First-principles data

| Crystal | Case | Theory | Remark | Result |
|---|---|---|---|---|
| amorphous indium gallium zinc oxide (In:Ga:Zn = 2:1:1 in atomic ratio) with interstitial hydrogen | mean over samples, Fermi level at the conduction band minimum, against ½H₂ | r²SCAN | a learned potential made the glass; not checked against measurements | E_f at the most stable site (q = +1) -1.39 eV; ΔE_f(q = -1) at the lowest-energy site, with q = -1 limited to the hydride 0.91 eV |
| clean Ru(0001) surface | reaction [C6H17N2Si]* + Ru(chd)(CO)3 → [C6H17N2Si]Ru(chd)(CO)2* + CO (Ru(chd)(CO)3 = tricarbonyl(1,3-cyclohexadiene)ruthenium) at a full inhibitor layer of bis(dimethylamino)dimethylsilane (bound by SiMe2(NMe2)2 → SiC6H17N2* + ½ H2; 1.9 per nm²), in-plane cell area 1.57 nm² | rev-vdW-DF2//r²SCAN+rVV10 | not checked against measurements; a spectator ligand has slipped on or left its metal; from a constrained structure, not a true saddle; the true top may be higher | energy of the transition state with respect to the separated reactants 1.56 eV; energy barrier with respect to the adsorbed state 2.04 eV |
| amorphous Ga-Zn oxide (Ga:Zn = 5:1) | O atom (bonded to 2 Ga; 3.11 Å from the defect) at interstitial H (charge +1; as a hydroxyl; nearest metals Ga at 2.3 Å, Ga at 2.4 Å, Zn at 2.4 Å, Ga at 2.7 Å and Ga at 2.8 Å) | r²SCAN | such values missed their lab check; a learned potential made the glass; the sign means little, as η is near 1 | ¹⁷O NMR quadrupolar coupling parameter C_Q -4.85 MHz; EFG asymmetry parameter η 0.96 |
| dehydrated amorphous SiO₂ surface exposing strained silicon atoms and bearing 1.4 free OH groups per square nanometer | surface O atom (bonded to H and Si, and to Hf of the adsorbate; 0.3 Å below the adsorbate-free surface's top heavy atom) beside intact adsorbed HfBr4, at a coverage of 0.69/nm² | r²SCAN ΔSCF on r²SCAN+rVV10 geometries | its lab check passed, but had no case like this; one small patch, and a learned potential made the glass; the surface is metastable, as it has a lower form; at best metastable, as a reacted form is lower | O 1s BE (vs. E_vac of the adsorbate-free surface, one-point calibration to experiment) 539.56 eV; binding energy offset of the oxygen 1s photoemission peak from the substrate's own peak 1.39 eV; O 1s initial-state shift vs. the substrate line 1.37 eV; relaxation contribution to the O 1s chemical shift with respect to the substrate peak 0.02 eV |